{"formula": "carbon at an interstitial site near the interface of nitrided SiO₂ with the polar basal faces of 4H-SiC", "case": "5.4 Å into the 4H-SiC from interface 2, the C face, (000-1), of 4H-SiC against nitrided SiO2, bonded to 1 C + 2 Si at charge +2, bonded to 4 Si at charge -2", "xc": "r2SCAN", "remark": "one site in one model; the defect moves or rebonds away from this site; its depth differs with its charge; the same calculation in HSE06 missed its lab check", "-1/-2 trap level above the valence band edge of 4H-SiC [eV]": 2.59}